Computed values

r²SCAN gives orthorhombic Mn-Fe-Ni compound Mn2FeNi in Pmm2, No. 25 (at 6 GPa) a minimum optical phonon frequency ω_min at the Γ point (imaginary modes negative) of 150.4 cm-1. PBEsol predicts that hexagonal BaZnOTe in P63mc, No. 186 has a minimum optical phonon frequency ω_min at the Γ point (imaginary modes negative) of 38.50 cm-1, a mean clamped-ion dielectric constant of 6.252, a long-wavelength refractive index n_∞ averaged over polarisation directions of 2.500 and a n_e − n_o of -0.368. r²SCAN gives tetragonal YTiS (yttrium titanium sulfide) in P4/nmm, No. 129 a minimum optical phonon frequency ω_min at the Γ point (imaginary modes negative) of 92.29 cm-1. PET-MAD-S 1.6+D3(BJ) (machine-learned potential) gives rhombohedral Lu2YAlO6 (lutetium yttrium aluminum oxide) in R-3, No. 148 a minimum optical phonon frequency ω_min at the Γ point (imaginary modes negative) of 123.7 cm-1, a Tr(κ_L)/3 at 300 K of 8.358 W/m·K, a lattice thermal conductivity κ_⊥ (normal to c) at 300 K of 9.284 W/m·K, a lattice contribution to the c-axis thermal conductivity at 300 K of 6.505 W/m·K and a Tr(κ_L)/3 at 300 K with zero isotopic mass variance of 8.360 W/m·K. PBEsol predicts that tetragonal Ni-Cu-Al compound Ni2CuAl in I4/mmm, No. 139 ((001) biaxial strain, ε_∥ = +1%, ε_⊥ = 0) has a minimum optical phonon frequency ω_min at the Γ point (imaginary modes negative) of 189.4 cm-1. HSE06 predicts that tetragonal Co2B (cobalt boride) in I4/mcm, No. 140 (under biaxial strain of +1.6% in the (001) plane) has a minimum optical phonon frequency ω_min at the Γ point (imaginary modes negative) of -616.5 cm-1. MACE-MPA-0 (machine-learned potential) predicts that tetragonal Nb-Ag compound NbAg5 in P4/mmm, No. 123 has a minimum optical phonon frequency ω_min at the Γ point (imaginary modes negative) of 46.56 cm-1. PET-OMAD-S (machine-learned potential) predicts that trigonal GaAl3N3As in P3m1, No. 156 ((0001) biaxial strain, ε_∥ = -2.4%, ε_⊥ = 0) has a minimum optical phonon frequency ω_min at the Γ point (imaginary modes negative) of 78.81 cm-1. r²SCAN predicts that orthorhombic K2PdClBr3 in Amm2, No. 38 has a minimum optical phonon frequency ω_min at the Γ point (imaginary modes negative) of 47.16 cm-1, a mean clamped-ion dielectric constant of 2.910 and a long-wavelength refractive index n_∞ averaged over polarisation directions of 1.706. HSE03 gives trigonal Rh-In compound Rh2In3 in P-3m1, No. 164 (at 16 GPa) a minimum optical phonon frequency ω_min at the Γ point (imaginary modes negative) of 122.6 cm-1. rVV10 predicts that monoclinic AlBiSe (aluminum bismuth selenide) in P21/m, No. 11 (under uniaxial strain of +2.4% in the [010] direction, other dimensions fixed) has a minimum optical phonon frequency ω_min at the Γ point (imaginary modes negative) of 45.43 cm-1. r²SCAN predicts that Cu3AsTe2Se2 in C2 (+1% uniaxial strain along [001]) has a minimum optical phonon frequency ω_min at the Γ point (imaginary modes negative) of 58.52 cm-1.